(110) Pb₃Li₈ surface [#12], 4.0 Å thick layer by HSE06 → DOS within ~0.2 eV of EF 0.158 states/eV per atom
ordered Hf₂Ge₀.₅Si₀.₅ [#97], neutral V(Hf), 24 atoms per supercell, pure elements as reference by vdW-DF-C09 (remark: doubtful: it includes the strain energy of another functional's geometry) → formation enthalpy 4.54 eV
NaH₄O₂I [#2], Te(I), on 1 of 6 sublattice sites by r2SCAN → substitution energy 2.44 eV
ordered In₀.₈₇₅Ga₀.₁₂₅As [#3], Ge(As) (site 4 of 4), on 1 of 16 sublattice sites by HSE06 → substitution energy 1.63 eV
SnPtS [#29] by PBEsol → V/N 19.0 Å³ per atom
Ga5NPAs3 [Cm], (010) surface, 7.6 Å film by HSEsol → ionization energy 5.67 eV
In₄TlI₅ [#12], neutral V(In) (site 2 of 2), 30 atoms per supercell, pure elements as reference by N12 (remark: doubtful: it includes the strain energy of another functional's geometry) → formation enthalpy 0.35 eV
Cs₂BrClF₂ [#107] by r2SCAN → lattice parameter a 4.266 Å, c-axis length 19.81 Å
Zr₄N₃ [#2], P(N) (site 1 of 2), on 1 of 12 sublattice sites by SevenNet-l3i5 (machine-learned potential) → substitution energy 1.78 eV
PbHfO₃ (lead hafnate) [#148], (11-20) surface, 5.6 Å thick layer by PBEsol → ionization energy 5.53 eV
Al₂CuNi [#225], Li(Cu), on 1 of 8 sublattice sites by r2SCAN+SOC (remark: doubtful: it includes the strain energy of another functional's geometry) → substitution energy 0.10 eV
In₂Au₆Pd [#12] by r2SCAN+SOC (remark: doubtful: it includes the strain energy of another functional's geometry) → ΔEf -0.20 eV per atom